We ran PET-OMAD-S (machine-learned potential) on Cd5SSe2Te2 (space group R3m, no. 160) and found that its cell volume per atom is 30 Å^3/atom. When Sr2CuO4 (space group I4/mmm) (-3% uniaxial strain along [001]) is calculated with LDA, the cell volume per atom is 12 Å^3/atom. We ran r2SCAN on Co4GeSi3 (space group P2_1, no. 4) (uniaxial [010] strain of +2.4%) and found that its unit-cell edge length a is 5.255 angstrom, its lattice parameter b is 6.142 angstrom, its unit-cell parameter c is 5.852 angstrom, its mass per unit volume is 6.903 g/cc, its ⟨d_NN⟩ is 2.283 angstrom and its shortest bond length from Co to its first coordination sphere is 2.271 angstrom. We ran PBEsol on OsSnSe (space group Pmn21) (remark: without LO-TO splitting) and found that its maximum zone-center phonon frequency (no LO-TO splitting) is 278 cm^-1.